Calculated properties

At the HSE06 level, the (100) surface of Mg3MnO4 (I4/mmm) (6.4 Å film) (remark: not the ground state) shows a calculated energy gap of 1.88 eV.
At the HSE06 level, a film with its surfaces parallel to the (001) planes of SrCa₄Au₂ (about 8 Å thick (on the ordered crystal's own axes), with Y for the outermost Ca) shows a calculated energy gap of 0.00 eV.
At the PBEsol level, the (100) facet of CuAsSe₂ (Pna2₁) (11.4 Å film) shows a calculated energy gap of 0.38 eV.
At the WC level, the (111) facet of bcc Na (14.5 Å film) shows a calculated energy gap of 0.00 eV. As measured, bulk Na (bcc, Im-3m) has a band gap of 0 eV (a metal, no gap).
At the LDA level, ScZrS₃ (P6̄c2) shows a calculated energy gap of 0.00 eV.
According to r2SCAN, a film with its surfaces parallel to the (0001) planes of Ag₃Ga₂ (about 11 Å thick, with Al for the outermost Ga) has a calculated energy gap of 0.00 eV.
According to HSE06, Ag₄Zn₂TiGeSe₈ (C2) has a calculated energy gap of 1.78 eV.
According to PBEsol+DMFT, Mn2ZnC (P63/mmc) has a calculated energy gap of 0.00 eV.